Calculations on CdIrNiGa [F-43m] with LDA (remark: without LO-TO splitting) yield a top zone-centre optical mode of 211 cm-1.
With BEEF-vdW, we obtain for AgPbTeF [P4/nmm] (remark: without LO-TO splitting) a top zone-centre optical mode of 213 cm-1.
With Stillinger-Weber (force field), we obtain for ordered Hg$_{0.6}$Zn$_{0.4}$S [Cm] (remark: without LO-TO splitting) a top zone-centre optical mode of 442 cm-1.
Calculations on ordered Cd$_{0.375}$Zn$_{0.625}$Se$_{0.5}$Te$_{0.5}$ [R3m] with PET-OMAD-S (machine-learned potential) (remark: without LO-TO splitting) yield a top zone-centre optical mode of 222 cm-1.
Calculations on C$_7$H$_{10}$O$_5$ [P2$_1$] (under 0.5 GPa) with rVV10 (remark: without LO-TO splitting) yield a top zone-centre optical mode of 3164 cm-1.
Calculations on IrCo$_2$Pd$_2$ [P4/n] with MACE-MPA-0 (machine-learned potential) (remark: without LO-TO splitting) yield a top zone-centre optical mode of 208 cm-1.
With PET-OMat-S (machine-learned potential), we obtain for Fe$_3$Ga$_2$Si$_4$ [Cmcm] (remark: without LO-TO splitting) a top zone-centre optical mode of 434 cm-1.
With MACE-MPA-0 (machine-learned potential), we obtain for ordered Sr$_{0.5}$Ca$_{0.5}$Sn$_2$O$_5$ [P1] (remark: without LO-TO splitting) a top zone-centre optical mode of 662 cm-1.